We ran HSEsol on AgIn26As26I (F-43m, No. 216) and found that its density ρ is 5.69 g/cm^3 and its formation energy with respect to competing phases is 39 meV/atom.